Calculated properties

crystal & case & theory & remark & electron affinity [eV] \\
\hline
SnBiSbTe$_{4}$ & atomically thin sheet & r²SCAN & - & 4.15 \\
WMo3O12 & sheet, +0.5% uniaxial strain in its plane, at right angles to a shortest lattice vector & r²SCAN & doubtful & 7.99 \\
thallium(I) bromide & atomically thin sheet & SCAN & - & 2.20 \\
Nb2MoWS8 & sheet, -1% biaxial strain in its plane & PBE & - & 5.80 \\
InGaTe$_{2}$ & atomically thin sheet & LAK & doubtful & 3.54 \\
HfTiS$_{4}$ & atomically thin sheet, biaxial strain ε$_{∥}$ = +1% & PBEsol & - & 5.69 \\
BiSb$_{3}$Te$_{6}$ & atomically thin sheet, biaxial strain ε$_{∥}$ = +1% & HSEsol & - & 4.62 \\
tin monoxide & atomically thin sheet & PBE & - & 2.87 \\
HfSn$_{3}$S$_{8}$ & atomically thin sheet, biaxial strain ε$_{∥}$ = +1% & LDA & - & 6.06 \\
ZrSn$_{3}$S$_{8}$ & atomically thin sheet, biaxial strain ε$_{∥}$ = -2.4% & LDA & - & 6.07 \\
ZrSSe & sheet & PBEsol & doubtful & 5.19 \\
ScSbSeTe2 & sheet & r²SCAN & - & 4.62 \\